Simulation summary

Compound & Case & Functional & Remark & Result \\
\hline
dissociative electron ionisation of an isolated POF₂ molecule giving neutral PF₂, O⁺ and 2 outgoing electrons & - & PBE0-D3(BJ)//ωB97X-D3(BJ) & not checked against measurements & thermochemical threshold energy at 0 K 18.89 eV \\
H2 adsorbed on Mo(110) precovered with 10.7 O per nm² & 1.12 nm² cell & rev-vdW-DF2 & the layer has a lower arrangement that the search missed & shortest bond from adsorbate H to surface Mo 1.95 Å; H-H bond length within the adsorbate 0.84 Å \\
neutral Ge–Si bond hydrolysis in GeH(SiH₃)(OH)–SiH₃ (SiGe cluster model) in water & 3 further explicit waters, in pure water, direct path with no adduct & r2SCAN-D4/SMD//B3LYP-D4 & this method missed its lab check & Gibbs energy of the reactant complex relative to the separated reactants (25 °C) 9.7 kJ/mol; Gibbs energy of the transition state relative to the separated reactants (Ge-O forms, Ge-Si breaks and H transfer, 25 °C) 159.8 kJ/mol; Gibbs energy of the product complex relative to the separated reactants (25 °C) 0.1 kJ/mol \\
InGaZnO₄ in the amorphous state & O atom (bonded to 2 In and 1 Ga at 1.82 to 2.20 Å), defect-free, quenched sample 2 & HSE06 on r2SCAN geometries & such values missed their lab check; a learned potential made the glass & quadrupole coupling C_Q of ¹⁷O 4.77 MHz \\
α-cristobalite SiO2(101) with 4.9 F per nm² & etch step (*O)SiF3 + COF2(g) → *OCOF + SiF4(g) (COF2 breaking the last Si-O back bond; once the site has reacted with 2 HF), 1.63 nm² cell & transition-state theory on r2SCAN+rVV10 & this method missed its lab check on barriers & log10 of the rate of crossing the barrier in s⁻¹ (from the gas at 1 Torr, per free site, 25 °C) -27.4; log10 of the rate of crossing the barrier in s⁻¹ (from the gas at 1 Torr, per free site, 250 °C) -15.9; log10 of the rate of crossing the barrier in s⁻¹ (from the gas at 1 Torr, per free site, 600 °C) -9.6; log10 of the rate constant of crossing the barrier in s⁻¹ (from the adsorbed state, 25 °C) -23.0; log10 of the rate constant of crossing the barrier in s⁻¹ (from the adsorbed state, 250 °C) -8.9; log10 of the rate constant of crossing the barrier in s⁻¹ (from the adsorbed state, 600 °C) -1.4 \\
HfCl₄ adsorbate on 4H-SiC(0001̄) with a complete C–H termination layer & coverage 1.02 per nm², intact & RPA@PBEsol//r2SCAN+rVV10 & not checked against measurements & adsorption energy (negative if bound) -0.30 eV \\
gaseous IrHCl2 & - & r2SCAN-D4//ωB97X-D3(BJ) & the singlet is spin-contaminated, so the true gap may be twice this; strong spin-orbit coupling is left out & energy of the singlet relative to the triplet 24.2 kJ/mol \\
H/MoSi₂(112) (tetragonal, Si termination, Mo precoverage 19.4 nm⁻²) & 1.24 nm² cell & r2SCAN+rVV10//rev-vdW-DF2 & the same calculation in rev-vdW-DF2 missed its lab check on clean surfaces; an adsorbed state may be short-lived & formation energy (against H2(g)) -0.81 eV; change in adsorption energy from the clean surface (positive if weaker) -0.19 eV \\
layered hexagonal (held flat) Al0.75Sc0.25N with Ca on 18.8% of the cation sites and compensating vacancies on 6.25% of the N sites & stress-free, one quasi-random Al27Sc12Ca9N45 cell & r2SCAN+rVV10 & - & effective coordination number of N 3.9; mean bond length of N 2.005 Å \\
In-Zn-O in the amorphous phase (In:Zn at. ratio 5:1) & O atom (bonded to 4 In; 3.87 Å from the defect) at interstitial H (charge +1; as a hydroxyl; nearest metals In at 2.6 Å, In at 2.7 Å, In at 2.7 Å, In at 2.8 Å and In at 3.0 Å) & DFT (r2SCAN) & not checked against measurements; a learned potential made the glass; without the cell's charged background, about 0.2 eV higher per unit of positive charge; with the core hole its sign may differ & initial-state O 1s binding-energy shift (relative to its element's mean in the defect-free film) 0.64 eV; initial-state O 1s binding-energy shift (relative to the same atom without the defect) 0.00 eV \\
gas-phase reaction SiF(CH3)3 → Si(CH2)(CH3)2 + HF & - & r2SCAN+rVV10//PBE0-D3(BJ) & the same calculation in ωB97M-V missed its lab check on main-group barriers; the saddle lies below the separated products & activation enthalpy at 298 K (one step) 334.9 kJ/mol \\
interstitial H in amorphous Ga2O3 & 180-atom sample no. 7, Fermi level at the conduction band minimum, against ½H2 & hybrid DFT (HSE06) & a learned potential made the glass; not checked against measurements; includes a lasting rearrangement of the glass & formation energy at the most stable site (charge -1, as a hydroxyl beside two trapped electrons) -0.52 eV \\
gas-phase ReO₂F₂ fragmenting into ReO₂F and atomic fluorine & - & r2SCAN-D4//ωB97X-D3(BJ) & not checked against measurements & bond dissociation energy at 0 K 4.53 eV \\
the aqueous conversion of [Co(C10H12N2O8)(H2O)]²⁻ (capped trigonal prismatic, quartet, ligand bound by 2 amine N and 4 carboxyl O) to [Co(C10H12N2O8)(H2O)]²⁻ (octahedral, quartet, ligand bound by 2 amine N and 3 carboxyl O) & ligand, in any protonation state: ethylenediaminetetraacetate & PBE0-D3(BJ)/SMD//B3LYP-D4 with no outer waters & not checked against measurements & standard Gibbs energy change at 25 °C -4.4 kJ/mol \\
elementary step Mo(NH₃)(OH)* → Mo(NH₂)(OH)* + H* on β-Mo₂N(001) (Mo/N termination) & - & harmonic transition-state theory on rev-vdW-DF2 & this method missed its lab check on barriers; the program warned about an electronic state & log10 of the backward rate constant in s⁻¹ (300 °C, per site at unit coverages) -2.3 \\
hydroxyl-terminated monoclinic ZrO₂(1̄11) with 4.5 bridging OH/nm², loaded with 4.5 HF/nm² & 1.33 nm² cell & r2SCAN+rVV10 & a rebuilt layer, which a real surface needn't reach & mean Bader charge before the modification (surface Zr bonded to 1 F of the added atoms) 2.69 e; mean Bader charge after the modification (surface Zr bonded to 1 F of the added atoms) 2.72 e; mean length of the intact back bonds to O before the modification (surface Zr bonded to 1 F of the added atoms) 2.177 Å; mean length of the intact back bonds to O after the modification (surface Zr bonded to 1 F of the added atoms) 2.170 Å \\
reaction Ta(NH3)* → Ta* + NH3* on N-terminated ε-TaN(10-11) & - & RPBE//rev-vdW-DF2 & this method puts whole depositions too far uphill & reaction energy (each species adsorbed separately) 0.10 eV \\
fluorinated rutile SnO₂(110) (9.3 F/nm²) & reaction SnH2* + 2 F* → Sn vacancy + SnH2F2(g) at a top Sn atom (originally bonded to 5 O and 1 F), 1.29 nm² cell & HSE06-D3(BJ)//r2SCAN+rVV10 & not checked against measurements; a state may be metastable; sensitive to the slab's thickness & desorption energy of the etch product 3.43 eV \\
the aqueous cleavage of the Ti-O bond of Ti(OH)3-OTi(OH)3 (a cluster model of TiO2) by NH2OH (by its O) & 3 further explicit waters, etchant at 1 mol/L, direct path with no adduct & ωB97M-V/SMD//B3LYP-D4 & this method missed its lab check; includes the metal's uptake of water; the metal may hold too few waters; forms with a further bridge, which can be much lower, were left out & Gibbs energy of the reactant complex relative to the separated reactants (25 °C) 4.3 kJ/mol; Gibbs energy of the product complex relative to the separated reactants (25 °C) 41.0 kJ/mol \\
amorphous Ti35Si22N43 & without spin & PBEsol on rescaled r2SCAN cells & not checked against measurements; a learned potential made the glass & density 4.05 g/cm³ \\
reaction SiH* → H* + Si* on ZrSi2(021) & - & non-spin-polarized r2SCAN+rVV10//rev-vdW-DF2 in VASP & the same calculation in rev-vdW-DF2 missed its lab check; these minima needn't be the lowest & forward barrier from the local minimum just before the transition state 0.299 eV; reverse barrier from the local minimum just after the transition state 0.202 eV \\
gaseous TiCpCl3 & name: trichloro(cyclopentadienyl)titanium & binary-encounter-Bethe (BEB) theory on Hartree-Fock orbitals with an ωB97M-V threshold & not checked against measurements; Hartree-Fock's electronic state may differ from DFT's & total electron-impact ionization cross section at 10 eV 0.0631 Å²; total electron-impact ionization cross section at 12 eV 0.653 Å²; total electron-impact ionization cross section at 15 eV 2.85 Å²; total electron-impact ionization cross section at 20 eV 7.78 Å²; total electron-impact ionization cross section at 30 eV 14.8 Å²; total electron-impact ionization cross section at 50 eV 20.7 Å² \\
SiO2 on Si3N4 & Si atom (bonded to 4 N at 1.68 to 1.82 Å; 0.0 Å from the defect's centre; 6.4 Å into the amorphous Si3N4 from the interface) at a Si dangling bond (backed by three N) (charge +1; 6.4 Å into the amorphous Si3N4 from the interface) in a stack & HSE06 ΔSCF & atoms' shifts narrowly missed their lab check; one small model of the interface; the frozen core made Si's shifts 12% too large in test molecules & core-level Si 2p binding-energy shift (relative to the same atom without the defect) 1.43 eV \\
Si3Ge (P-4m2) with Bi on 6.25% of the Ge sites (7.5×10²⁰ cm⁻³) & ordered alloy, periodic array of neutral dopants, at the undoped r2SCAN lattice, no spin-orbit coupling & HSE06 on r2SCAN geometries & not checked against measurements & Fermi level above the conduction band edge (undoped host with as many electrons in rigid bands) 0.404 eV; density of states at the Fermi level (undoped host with as many electrons in rigid bands) 4.1e+21 per eV per cm³ \\